Calculated properties

Zr substituting for Al at the Σ9 (221)[1-10] symmetric tilt grain boundary in CsCl-type NiAl, substituting on the most open Al site, one solute atom per 0.74 nm² by r²SCAN (remark: not checked against measurements) => impurity segregation energy with respect to a substitutional lattice site in bulk NiAl (negative if bound) -0.70 eV